DFT results

formula, symmetry, functional, remark, result
CrB-type YSi, Cmcm, r2SCAN + Boltzmann transport, this method missed its lab check, phonon-limited electrical resistivity along a at 373 K 93.8 μΩ cm; ρph along the b axis at 373 K 48.5 μΩ cm; c-axis phonon-limited resistivity at 373 K 15.3 μΩ cm; direction-averaged phonon-limited resistivity at 373 K 31.0 μΩ cm
hexagonal NbB2, -, r2SCAN + Boltzmann transport, this method missed its lab check, phonon-limited electrical resistivity along a at 373 K 13.3 μΩ cm; c-axis phonon-limited resistivity at 373 K 13.2 μΩ cm; direction-averaged phonon-limited resistivity at 373 K 13.3 μΩ cm
Ti3AlC2, P63/mmc, r2SCAN + Boltzmann transport, this method missed its lab check, phonon-limited electrical resistivity along a at 373 K 16.6 μΩ cm; c-axis phonon-limited resistivity at 373 K 86.0 μΩ cm; direction-averaged phonon-limited resistivity at 373 K 22.7 μΩ cm
yuanjiangite (AuSn), -, r2SCAN + Boltzmann transport, this method missed its lab check, phonon-limited electrical resistivity along a at 373 K 13.5 μΩ cm; c-axis phonon-limited resistivity at 373 K 18.7 μΩ cm; direction-averaged phonon-limited resistivity at 373 K 14.9 μΩ cm
hcp Pb, P63/mmc, r2SCAN + Boltzmann transport, the phonons aren't converged; the lattice has imaginary phonons at 295 K in one or more functionals; the mean free path is too short for Boltzmann transport to be reliable, phonon-limited electrical resistivity along a at 373 K 35.0 μΩ cm; c-axis phonon-limited resistivity at 373 K 31.5 μΩ cm; direction-averaged phonon-limited resistivity at 373 K 33.7 μΩ cm
MgPd5P, P4/mmm, PBEsol + Boltzmann transport, the same calculation in r2SCAN missed its lab check, phonon-limited electrical resistivity along a at 373 K 17.5 μΩ cm; c-axis phonon-limited resistivity at 373 K 11.7 μΩ cm; direction-averaged phonon-limited resistivity at 373 K 15.0 μΩ cm
4H hexagonal Ag, -, RPBE + Boltzmann transport, -, phonon-limited electrical resistivity along a at 373 K 3.00 μΩ cm; c-axis phonon-limited resistivity at 373 K 2.92 μΩ cm; direction-averaged phonon-limited resistivity at 373 K 2.97 μΩ cm
δ-Pd2Al3, P-3m1, RPBE + Boltzmann transport, the same calculation in r2SCAN missed its lab check, phonon-limited electrical resistivity along a at 373 K 8.44 μΩ cm; c-axis phonon-limited resistivity at 373 K 11.5 μΩ cm; direction-averaged phonon-limited resistivity at 373 K 9.26 μΩ cm
tetragonal YCo2Si2, "I4/mmm, No. 139", r2SCAN with spin–orbit coupling + Boltzmann transport, the same calculation in r2SCAN missed its lab check, phonon-limited electrical resistivity along a at 373 K 21.9 μΩ cm; c-axis phonon-limited resistivity at 373 K 10.6 μΩ cm; direction-averaged phonon-limited resistivity at 373 K 16.1 μΩ cm
β1-NiZn, -, r2SCAN + Boltzmann transport, this method missed its lab check, phonon-limited electrical resistivity along a at 373 K 6.32 μΩ cm; c-axis phonon-limited resistivity at 373 K 3.20 μΩ cm; direction-averaged phonon-limited resistivity at 373 K 4.77 μΩ cm
tetragonal YIr2Si2, "I4/mmm, No. 139", r2SCAN + Boltzmann transport, this method missed its lab check, phonon-limited electrical resistivity along a at 373 K 31.8 μΩ cm; c-axis phonon-limited resistivity at 373 K 14.2 μΩ cm; direction-averaged phonon-limited resistivity at 373 K 22.5 μΩ cm
tetragonal LiBi, "P4/mmm, No. 123", RPBE + Boltzmann transport, the same calculation in r2SCAN missed its lab check, phonon-limited electrical resistivity along a at 373 K 13.2 μΩ cm; c-axis phonon-limited resistivity at 373 K 30.0 μΩ cm; direction-averaged phonon-limited resistivity at 373 K 16.2 μΩ cm
hexagonal VSi2, -, PBEsol + Boltzmann transport, the same calculation in r2SCAN missed its lab check, phonon-limited electrical resistivity along a at 373 K 79.6 μΩ cm; c-axis phonon-limited resistivity at 373 K 42.0 μΩ cm; direction-averaged phonon-limited resistivity at 373 K 61.3 μΩ cm
B19 MoIr, -, RPBE + Boltzmann transport, the same calculation in r2SCAN missed its lab check; the phonons aren't converged, phonon-limited electrical resistivity along a at 373 K 14.7 μΩ cm; ρph along the b axis at 373 K 15.0 μΩ cm; c-axis phonon-limited resistivity at 373 K 15.4 μΩ cm; direction-averaged phonon-limited resistivity at 373 K 15.0 μΩ cm
AlB2-type ScB2, -, RPBE + Boltzmann transport, the same calculation in r2SCAN missed its lab check, phonon-limited electrical resistivity along a at 373 K 12.0 μΩ cm; c-axis phonon-limited resistivity at 373 K 13.7 μΩ cm; direction-averaged phonon-limited resistivity at 373 K 12.5 μΩ cm
NiAs-type PtBi, -, PBEsol + Boltzmann transport, the same calculation in r2SCAN missed its lab check, phonon-limited electrical resistivity along a at 373 K 12.2 μΩ cm; c-axis phonon-limited resistivity at 373 K 18.2 μΩ cm; direction-averaged phonon-limited resistivity at 373 K 13.7 μΩ cm